Calculated properties

1. KGe<sub>2</sub>N<sub>3</sub> [Cmc2<sub>1</sub>]: DFT (r2SCAN) average Bader volume per K atom 16.3 Å^3, average Bader volume per Ge atom 8.8 Å^3, average Bader volume per N atom 14.8 Å^3
2. Mg<sub>2</sub>FeTaO<sub>6</sub> [P2<sub>1</sub>/m]: r2SCAN+U electron effective mass m<sub>e</sub>* at 18° from a 6.6 mₑ, effective mass of electrons at an angle of 18° to the normal of the ab plane 22 mₑ, b-axis electron effective mass 42 mₑ
3. BaSr<sub>2</sub>Sn<sub>6</sub> [P6/mmm]: DFT (r2SCAN) electronic density of states N(E<sub>F</sub>) with SO coupling 0.41 per eV per atom
4. YBi3Te6 [P21/m]: r2SCAN+rVV10 conduction-band density-of-states effective mass 2.2 mₑ, electron effective density of states (Nc) at room temperature 8.2e+19 cm⁻³, splitting between the lowest and second-lowest conduction bands 0.01 eV, hole effective mass 0.77 mₑ, hole density-of-states effective mass 0.92 mₑ, effective density of states at the valence band edge at room temperature 2.2e+19 cm⁻³
5. ZrNiAl-type LaPtSn: DFT (r2SCAN) ω<sub>p</sub> 2.09 eV, rms band velocity at the Fermi level 3.90 ×10⁵ m/s, figure of merit ρ<sub>0λ</sub> 46.1 ×10⁻¹⁶ Ω m², ω<sub>p</sub>,min 1.66 eV, maximum plasma frequency 2.77 eV, figure of merit ρλ along the optimal transport axis 26.5 ×10⁻¹⁶ Ω m²
6. W4B3 [C2/m]: DFT (r2SCAN) real part of the relative permittivity at 633 nm -9.7, imaginary part of the dielectric function at 633 nm 17
7. Zr<sub>5</sub>Ru<sub>4</sub>Pd [P4/mmm]: DFT (r2SCAN) intensity reflection coefficient at 450 nm 45 %, intensity reflection coefficient at 550 nm 48 %, intensity reflection coefficient at 633 nm 53 %, intensity reflection coefficient at 650 nm 54 %
8. La<sub>17</sub>Al<sub>4</sub>Ge<sub>9</sub>N<sub>33</sub> [F-43m]: DFT (r2SCAN) pressure coefficient of the band gap dE_g/dP 22.0 meV/GPa, computed dE_g/d ln V -3.03 eV, computed direct band gap deformation potential ∂E<sub>g</sub>,dir/∂ln V -3.03 eV, hydrostatic bulk modulus 137 GPa
9. UCuSb<sub>2</sub> [P2<sub>1</sub>/m]: DFT (r2SCAN) electronic density of states N(E<sub>F</sub>) with SO coupling 0.39 per eV per atom
10. LaPdAg4 [F-43m]: DFT (r2SCAN) intensity reflection coefficient at 450 nm 56 %, intensity reflection coefficient at 550 nm 51 %, intensity reflection coefficient at 633 nm 55 %, intensity reflection coefficient at 650 nm 59 %
11. In<sub>2</sub>Ga<sub>4</sub>Al [Cmmm]: DFT (r2SCAN) 5s orbital population per In atom (occupied states) 1.2, mean energy of the filled indium 5s states measured from the Fermi level -4.76 eV, 5p orbital population per In atom (occupied states) 1.7, mean energy of the filled indium 5p states measured from the Fermi level -3.67 eV, 4s orbital population per Ga atom (occupied states) 1.3, mean energy of the filled gallium 4s states measured from the Fermi level -5.13 eV
12. TlCeIn<sub>2</sub>Br<sub>6</sub> [R3]: hybrid DFT (HSE06) largest unsigned sphere-projected magnetic moment among cerium sites 0.99 μ_B
13. LaVSn<sub>3</sub> [P6<sub>3</sub>/mmc]: DFT (r2SCAN) wavelength of the reflectance dip 580 nm, R at the reflectance dip 57 %
14. NaCuThS<sub>3</sub> [Cmcm]: DFT (r2SCAN) Pugh's ductility index (B/G) 2.03, speed of longitudinal sound waves 3.57 km s⁻¹, transverse wave speed c<sub>T</sub> 1.95 km s⁻¹, Debye-averaged speed of sound 2.17 km s⁻¹, Θ<sub>D</sub> 228 K, κ<sub>min</sub> 0.52 W/(m K)
15. GdRuC<sub>2</sub> [Cmcm]: DFT (r2SCAN) enthalpy of formation -0.27 eV/atom
16. Ba<sub>4</sub>PdCu [P2/m]: r2SCAN+rVV10 logarithmic volume derivative of the magnetic moment -1.02, hydrostatic bulk modulus 12.0 GPa